Calculated properties

Calculations on the Ga-W pair (Ga_{Hf}–W_{Hf}) in ordered Hf0.5Zr0.5O2 (Pc, monoclinic) (polar orthorhombic phase, Hf and Zr in alternate (001) planes, charge -1, spin 1, about C1 symmetry, nucleus: O with 1 Ga at 2.07 Å, 1 W at 2.17 Å and 2 Zr at 2.17 to 2.31 Å, 2.17 Å from the atom with the most spin) with HSE yield an a_iso(¹⁷O) of -1.05 MHz, an electron–nuclear dipolar coupling constant T for ¹⁷O (A∥ = A_iso + 2T) of -2.35 MHz, a ¹⁷O quadrupolar coupling constant C_Q of -1.95 MHz, a quadrupole asymmetry parameter of 0.41, a Voronoi spin population of the atom of 0.044 electrons and a N_p↑ − N_p↓ in the atom's PAW sphere of 0.008 electrons.

With DD-PBE0 on HSE06 geometries, we obtain for the F-Zn pair (F_{O}–Zn_{Al}) in alpha-aluminium oxide (R-3c, rhombohedral) (charge +1, spin 1/2, about C1 symmetry, nucleus: O with 4 Al at 1.87 to 2.03 Å, 2.51 Å from the atom with the most spin) an a_iso(¹⁷O) of -16.5 MHz, an electron–nuclear dipolar coupling constant T for ¹⁷O (A∥ = A_iso + 2T) of -18.0 MHz, a ¹⁷O quadrupolar coupling constant C_Q of -1.07 MHz and a Voronoi spin population of the atom of 0.100 electrons.

With HSE, we obtain for F on O's site next to Sc on Zr's site in monoclinic ZrO2 (P21/c) (charge +1, spin 1/2, on the O site with 3 Zr at a mean 2.09 Å, about C1 symmetry, nucleus: O with 3 Zr at 2.04 to 2.22 Å, 2.69 Å from the atom with the most spin) an a_iso(¹⁷O) of -11.7 MHz, an electron–nuclear dipolar coupling constant T for ¹⁷O (A∥ = A_iso + 2T) of -11.0 MHz, a ¹⁷O quadrupolar coupling constant C_Q of -1.59 MHz, a quadrupole asymmetry parameter of 0.72, a Voronoi spin population of the atom of 0.063 electrons and a s contribution to the site's PAW-sphere spin magnetisation of 0.002 electrons.

With r2SCAN on HSE06 geometries, we obtain for the Ga-Ga pair (Ga_{Sn}–Ga_{Sn}) in rutile stannic oxide (charge -1, spin 1/2, about Cs symmetry, nucleus: O with 2 Ga at 2.17 Å and 1 Sn at 2.18 Å, with the most spin) (remark: in a test radical the isotropic part was over 25% off the all-electron value) an a_iso(¹⁷O) of -99.0 MHz and an electron–nuclear dipolar coupling constant T for ¹⁷O (A∥ = A_iso + 2T) of -122 MHz.

Calculations on the Al-H pair (Al_{Ti}–H_{i}) in rutile titania (charge +1, spin 1/2, about C1 symmetry, nucleus: O with 2 Ti at 1.85 to 2.06 Å and 1 Al at 1.95 Å, 2.68 Å from the atom with the most spin) with r2SCAN on HSE06 geometries (remark: in a test radical the isotropic part was over 25% off the all-electron value) yield an a_iso(¹⁷O) of -8.27 MHz and an electron–nuclear dipolar coupling constant T for ¹⁷O (A∥ = A_iso + 2T) of -5.49 MHz.

With r2SCAN on HSE06 geometries, we obtain for vanadium (V, which isn't a vacancy) on Ge's site in rutile GeO2 (P42/mnm) (charge 0, spin 1/2, about D2h symmetry, nucleus: O with 2 Ge at 1.87 to 1.90 Å and 1 V at 1.91 Å, 1.91 Å from the atom with the most spin, mean of 4 alike) (remark: in a test radical the isotropic part was over 25% off the all-electron value) an a_iso(¹⁷O) of 4.35 MHz and an electron–nuclear dipolar coupling constant T for ¹⁷O (A∥ = A_iso + 2T) of 3.15 MHz.

With r2SCAN on HSE06 geometries, we obtain for vanadium (V, which isn't a vacancy) on Hf's site in HfSiO4 (I41/amd) (charge -1, spin 1, about Cs symmetry, nucleus: O with 1 Si at 1.62 Å, 1 V at 2.16 Å and 1 Hf at 2.21 Å, 2.16 Å from the atom with the most spin) (remark: in a test radical the isotropic part was over 25% off the all-electron value) an a_iso(¹⁷O) of -1.16 MHz and an electron–nuclear dipolar coupling constant T for ¹⁷O (A∥ = A_iso + 2T) of 0.61 MHz.

Calculations on the Al-N pair (Al_{In}–N_{O}) in bixbyite indium sesquioxide (charge +2, spin 1/2, on the In site with 6 O at a mean 2.19 Å, about C1 symmetry, nucleus: O with 1 N at 1.37 Å and 2 In at 2.28 to 2.36 Å, 1.37 Å from the atom with the most spin) with DD-PBE0 on HSE06 geometries yield an a_iso(¹⁷O) of -20.4 MHz, an electron–nuclear dipolar coupling constant T for ¹⁷O (A∥ = A_iso + 2T) of -37.0 MHz, a ¹⁷O quadrupolar coupling constant C_Q of -11.2 MHz and a Voronoi spin population of the atom of 0.206 electrons.